{"formula": "InAlSe2", "sg": "C2/c", "case": "(001) surface, 17.2 Å film", "xc": "TASK", "electron affinity [eV]": 3.35}
{"formula": "Al₂CoMn₂B₂", "sg": "Cmmm", "case": "(100) face, 5.7 Å film", "xc": "r2SCAN+rVV10", "remark": "doubtful: the cells may differ in a second way, such as a distortion that only some of them made, so their differences needn't come from the stated change", "work function [eV]": 4.28}
{"formula": "Al₆BP₇", "sg": "R3m", "case": "Vac_Al⁰ defect (site 6 of 6), 56-atom cell", "xc": "HSE06", "remark": "doubtful", "net spin moment of the cell [μB]": 0.500, "largest spin moment on one atom [μB]": 0.163}
{"formula": "ZnMg₂O₃", "sg": "Cmc2₁", "case": "(110) face, 9.8 Å film", "xc": "HSEsol", "calculated smallest direct gap [eV]": 4.101}
{"formula": "hexagonal MgB₂", "case": "C_B defect, 1 in 48", "xc": "PBEsol", "substitution energy [eV]": 0.09}
{"formula": "PdCo₄Ti₅", "sg": "P4/mmm", "case": "Vac_Ti⁰ defect (site 3 of 3), 40-atom cell", "xc": "PBEsol", "density of states within about 0.4 eV of the Fermi level [states/eV per atom]": 1.108, "spin polarisation near the Fermi level [%]": 11.40, "largest spin moment on one atom [μB]": 0.719}
{"formula": "BaPdSbO6", "sg": "P312", "xc": "PBEsol", "bulk modulus [GPa]": 93}
{"formula": "Sc2CF2", "sg": "P-3m1", "case": "sheet, 2 layers", "xc": "HSE06+D3", "mean distance to the nearest neighbour [Å]": 2.212, "height between the outermost atoms [Å]": 11.66, "mean spacing of the layers [Å]": 6.886}